First-principles data

Ga₂InAg₃O₆ (C2/m) by DFT (LDA) => formation energy referenced to the R3̄m phases of AgInO₂ and AgGaO₂ 11.91 meV atom⁻¹